Simulation summary

zinc blende GaP, gallium–phosphorus divacancy, charge -1, spin 1/2, about Cs symmetry, nucleus: Ga with 4 P at 2.36 to 2.38 Å, 3.75 Å from the atom with the most spin, mean of 2 alike
functional: PBEsol on HSE06 geometries
remark: this charge is never the stable one; the isotropic part lacks core polarization
Fermi contact term for ⁶⁹Ga: 42.2 MHz
⁶⁹Ga anisotropic hyperfine parameter b (A∥ = a + 2b): 2.47 MHz

interstitial H2O (molecular or as 2 OH) in a-In-Ga-Zn-O with In:Ga:Zn = 1:3:6, at a site beside a void where it rests at charge 0 as two hydroxyls, with O bonded to Ga at 1.94 Å, Zn at 1.97 Å, Zn at 2.25 Å, and O bonded to Zn at 1.95 Å, Zn at 1.97 Å
functional: HSE06
remark: a learned potential made the glass; not checked against measurements, and a related check on crystals missed; one site in one model
energy of the hydroxyl pair with respect to the undissociated molecule: 0.01 eV

baddeleyite (ZrO₂), W dopant on a Zr site, total magnetic moment 1 μB for q = +1 and 2 μB for q = 0
functional: r2SCAN + one-dimensional multiphonon theory with HSE06 coupling
remark: from an extrapolated curve; other routes probably dominate; such values missed their lab check badly, and real capture can be far faster
σn(T = 300 K) for direct multiphonon capture of an electron at a defect of charge +1: 3.4e-15 cm²

aqueous cleavage of the Si-O bond of Si(OH)2-O in the ring Si(OH)2O(SiH2O) (a cluster model of strained SiO2) by acid hydrolysis with H3O⁺, microsolvated by 3 extra waters, 1 mol/L etchant, associative route
functional: PBE0-D3(BJ)/SMD//B3LYP-D4
remark: this method missed its lab check; probably too high, as the hydronium must stay beside the bond
Gibbs free energy of association of the separated reactants into the reactant complex at 25 °C: 24.9 kJ mol⁻¹
Gibbs energy of activation Δ‡G for TS1 measured from the isolated reactants (formation of the Si-O bond, 25 °C): 48.0 kJ mol⁻¹
G_rel of the 1st intermediate (adduct, T = 25 °C, referenced to separated reactants): 40.8 kJ mol⁻¹
relative Gibbs energy of TS2 (hydrogen transfer, 25 °C, separated reactants as zero): 39.1 kJ mol⁻¹
Gibbs free energy of the second intermediate (adduct) relative to the separated reactants at 25 °C: 38.4 kJ mol⁻¹
Gibbs free energy of the third transition state (Si–O cleavage with 3 H transfers) relative to the separated reactants at 25 °C: 46.2 kJ mol⁻¹

oxygen vacancy with incorporated sulfur near the interface between amorphous Al₂O₃ and the amorphous InGaZnO₄ beneath it, depth in a-InGaZnO₄ = 2.4 Å, relative to interface 1
functional: r2SCAN
remark: one site in one model; one charge is only metastable; the glass itself may hold the carrier; includes a wider rearrangement of the stack; the same calculation in HSE06 missed its lab check
E(+2/+1) − EV, with EV of amorphous InGaZnO₄: 1.65 eV

gas-phase reaction CoCp(C2H4)2 + NH3 → Co(NH2)(C2H4)2 + CpH
functional: ωB97M-V
remark: not checked against measurements; spin-contaminated; the products need a change of spin; the barrier from the reactants' complex may be much higher
enthalpy of activation, ΔH‡, at T = 298 K for a single step, with separated reactants as the zero of enthalpy: 184.7 kJ mol⁻¹
activation Gibbs energy ΔG‡ at 298 K and 1 bar for a single step, with separated reactants as the zero of energy: 222 kJ mol⁻¹
activation Gibbs energy ΔG‡ at 500 K and 1 bar for a single step, with separated reactants as the zero of energy: 249 kJ mol⁻¹
activation Gibbs energy ΔG‡ at 700 K and 1 bar for a single step, with separated reactants as the zero of energy: 274 kJ mol⁻¹
entropy of the transition state relative to the separated reactants at 298 K and 1 bar, single step: -125 J/(mol K)

reaction Ru(acac)* → Ru* + acac* on Ru(10-15), acac: acetylacetonate
functional: optB88-vdW//rev-vdW-DF2
remark: this method puts whole depositions too far uphill
ΔEr (each adsorbed species calculated separately): -0.09 eV

indium-doped wurtzite AlN (8.33% of cation sites), (0001) film with εxx = εyy = -2% in the film plane, one Al₄₄In₄N₄₈ SQS supercell, all dipoles reversed together via the layered hexagonal structure
functional: r2SCAN+rVV10
remark: this method missed its lab check; real films switch at far lower fields
intrinsic Ec from the steepest slope of the path (forward): 49.8 MV/cm
intrinsic switching field from the maximum slope of the energy path, backward: 49.8 MV/cm

Al interstitial in a-HfSiO₄, in charge state +3, mean value across supercells
functional: PBEsol on r2SCAN geometries
remark: not checked against measurements; a learned potential made the glass
overall barrier to travel 10 Å from the most stable position: 3.02 eV

amorphous Ga-Zn-O with Ga:Zn = 1:1, O atom (neighbours Ga at 1.83 Å (which has 4 O), Zn at 1.88 Å (3 O), Zn at 2.02 Å (4 O); 2.81 Å from the defect) at an O vacancy (charge +1; the missing O was bonded to 2 Ga and 1 Zn; nearest metals Zn at 1.5 Å, Ga at 1.8 Å, Ga at 3.0 Å, Ga at 3.1 Å and Ga at 3.3 Å)
functional: LAK on r2SCAN geometries
remark: a learned potential made the glass; this form is never the stable one in HSE06
s-orbital spin population in the atom's PAW sphere: 0.010 electrons
p-electron spin moment of the atom within its PAW sphere: 0.094 electrons

gas-phase ligand exchange Ru(C2H5)Cp(CO)2 + Al(CH3)2Cl → RuCpCl(CO)2 + Al(C2H5)(CH3)2
functional: ωB97X-D3(BJ)
Ru-Cl distance (new bond, first product): 2.37 Å
Mayer's bond order for the new ruthenium-chlorine bond in the first-listed product: 0.89
Hirshfeld charge of Ru in the first product: 0.33 e
d(Al–C) of the new bond in the second product: 1.96 Å
Mayer's bond order for the new aluminum-carbon bond in the second-listed product: 1.01
Hirshfeld atomic charge of Al in the second reaction product: 0.58 e

OCH₃-terminated α-cristobalite SiO₂(101) (4.9 OCH₃/nm²), reaction OMe* + BuSH → SBu* + MeOH (BuSH = butanethiol), in-plane cell area 1.63 nm²
functional: r2SCAN+rVV10
dTS(H–O) of the bond formed in the reaction: 0.98 Å
dTS(S–Si) of the bond formed in the reaction: 2.29 Å
dTS(O–Si) of the bond cleaved in the reaction: 2.01 Å
dTS(H–S) of the bond cleaved in the reaction: 2.36 Å
lower bound on the magnitude of the imaginary vibrational frequency at the transition state: 49 cm-1
zero-point correction to the activation energy measured from the separated reactants: 0.12 eV

Mo(110) bearing 8.0 terrace F per nm², etch step *MoF4 + *F → MoF5(g) (the Mo is an adatom, and takes F from the terrace), 1.12 nm² slab cell
functional: RPBE//r2SCAN+rVV10
remark: not checked against measurements; the open-shell product is less sure; the product is barely a minimum
product desorption energy: 1.30 eV

CF4 adsorbed on bare TiN(100), coverage 0.86 per nm², intact
functional: vdW-DF2
remark: the same calculation in r2SCAN+rVV10 missed its lab check; the program warned about an electronic state
adsorption energy E_ads (negative = exothermic): -0.22 eV

reaction Al(CH3)(Cp)* → Al(Cp)* + CH3* on Al/Ni-terminated NiAl(110)
functional: RPBE//rev-vdW-DF2
Ea from the adsorbed reactant: 0.28 eV

rutile GeO₂ (P4₂/mnm, no. 136), Hf dopant on a Ge site, charge state 0
functional: r2SCAN
avg. Bader charge (6 O sites, 2.0 Å from defect center): -1.31 e
avg. Bader charge (2 Ge sites, 2.9 Å from defect center): 2.60 e
avg. Bader charge (4 O sites, 3.3 Å from defect center): -1.30 e
avg. Bader charge (3 O sites, 3.5 Å from defect center): -1.29 e
avg. Bader charge (2 O sites, 5.2 Å from defect center): -1.29 e